Simulation summary

Calculations on a neutral O interstitial in Ni7Zn (Fm-3m) (32-atom cell) with vdW-DF2 yield a density of states within about 0.4 eV of the Fermi level of 1.295 states/eV per atom, a spin polarisation near the Fermi level of -34.27 % and a largest spin moment on one atom of 0.461 μB.

Calculations on Bi substituting for Sn in Sc3SnO (C2/m) (1 in 6) with WC yield a density of states within about 0.4 eV of the Fermi level of 0.850 states/eV per atom.

Calculations on Ge at the Al position in CoAl2 (P4/mmm, no. 123) (1 in 16) with DFT (r2SCAN) yield a density of states within about 0.4 eV of the Fermi level of 0.424 states/eV per atom.

Calculations on Zn at the Cu position (next to 6 Cu and 6 Ti) in TiCuAl2 (R-3m, no. 166) (1 in 8) with DFT (PBEsol) (remark: doubtful: the average over energy may be far from the value at the Fermi level itself, and can even change the other way) yield a density of states within about 0.4 eV of the Fermi level of 0.738 states/eV per atom.